DFT results

r2SCAN+rVV10 run on tetragonal V2Bi (I4/mmm) finished: formation energy = 0.03 eV/atom